Computed values

Mg₂TaN₃ (#14) | DFT-PBEsol | net magnetic moment μ: 0.00 Bohr magnetons per atom
PdO₂ (#186) | DFT (r2SCAN) | net magnetic moment μ: 0.00 Bohr magnetons per atom
UHf3C4 (Cmmm) | DFT (r2SCAN) | theoretical density: 12.89 g/cm3 | decomposition energy (negative if stable): 19 meV per atom | cohesion energy: 7.74 eV/atom | total density of states (TDOS) at EF: 0.36 per eV per atom
Sc₄Te₅Se (#12) | r2SCAN+rVV10 | shear modulus of elasticity: 26 GPa | Young modulus: 64 GPa
WReO6 (Fm-3m) | DFT (r2SCAN) | average volume per atom: 13.4 Å³/atom
Mg(BF4)2 (P-3m1) | hybrid DFT (HSE06) | computed smallest direct gap: 10.96 eV
BaAg2GeS4 (I222), (010) surface | r2SCAN+rVV10 (remark: perhaps lowered by a distortion) | surface energy: 0.52 J m⁻²
MgMo₃S₄ (#1), neutral S monovacancy (VS) | DFT (r2SCAN) | total magnetic moment change ΔM upon vacancy formation: 0.00 μ_B
AlCr₂O₆ (#136), (101) surface | DFT (r2SCAN) | work function φ: 6.50 eV
Y₂O₂(CO₃) (#63) | DFT (r2SCAN) | formation energy from the elements: -3.06 eV/atom
K₂SeO₃ (#164) | DFT (r2SCAN) | net magnetic moment μ: 0.00 Bohr magnetons per atom
Al₂Ge₅O₁₃ (#2) | r2SCAN+rVV10 | average volume per atom: 9.1 Å³/atom
Y₂Cu₅Be₂Al₃ (#12) | HSEsol | computed VBM–CBM gap: 0.00 eV
chalcopyrite ZnGeAs2 (I-42d) | hybrid DFT (HSE06) | computed smallest direct gap: 1.04 eV | computed electronic band gap Eg with SOC included: 0.95 eV; vs lab value: band gap 1.15 eV, band gap 1.15 eV (chalcopyrite, at Γ)
Cs4Ni2Te5S (P1) | evGW0 | computed VBM–CBM gap: 1.38 eV
InTaF₆ (#148) | DFT (r2SCAN) | theoretical density: 5.23 g/cm3 | decomposition energy (negative if stable): -62 meV per atom | cohesion energy: 5.09 eV/atom
SrAl₂Te₄ (#125) | hybrid DFT (HSE06) | computed smallest direct gap: 2.16 eV
Mg2HfO4 (P4122) | r2SCAN+rVV10 | theoretical density: 5.96 g/cm3 | decomposition energy (negative if stable): 61 meV per atom | cohesion energy: 6.43 eV/atom
LaGe₂ (#191) | r2SCAN+rVV10 | theoretical density: 6.60 g/cm3 | decomposition energy (negative if stable): 58 meV per atom | cohesion energy: 4.84 eV/atom | total density of states (TDOS) at EF: 0.69 per eV per atom; vs lab value: LaGe2 (α-ThSi2 type, I41/amd): density 7.059 g/cm³ (pycnometric)
MgMnW3N5 (R3m) | DFT (r2SCAN) | theoretical density: 11.66 g/cm3 | decomposition energy (negative if stable): 69 meV per atom | cohesion energy: 5.99 eV/atom | total density of states (TDOS) at EF: 0.14 per eV per atom
TaIr₄Si (#11), (023) surface | DFT (r2SCAN) | surface energy: 2.42 J m⁻²
CuIn3P2S2 (P-4m2), (001) surface | the study of adsorption in HSE06+D4 (starting from r2SCAN's structures) | CO adsorption energy (HSE06+D4): -0.45 eV
KBa₇Bi₄Sc₄O₂₄ (#215) | DFT (r2SCAN) | theoretical density: 6.77 g/cm3 | decomposition energy (negative if stable): 21 meV per atom | cohesion energy: 5.27 eV/atom | total density of states (TDOS) at EF: 0.36 per eV per atom
Zr₄ON₃ (#65), (130) surface | DFT (r2SCAN) | surface energy: 1.91 J m⁻²